Computed values

formula & case & method & remark & highest overall energy barrier for domain-wall motion past the defect in the easier direction [eV] & largest overall uphill energy for the domain wall to get past the defect, harder of the two directions [eV] & domain-wall motion barrier without the defect, for the same wall area [eV] \\
\hline
Sc_Al–Sc_Al complex at the 180° (11-20) DW in wurtzite-phase AlN & armchair inversion domain boundary, charge state 0, defect pair at (0.333, 0.667, 0) and (-0.667, -0.333, 0) in the nonpolar parent cell, wall area 107 Å² per pair, wall kept planar during motion & r2SCAN on r2SCAN+rVV10 geometries & not checked against measurements & 2.179 & 2.179 & 2.048 \\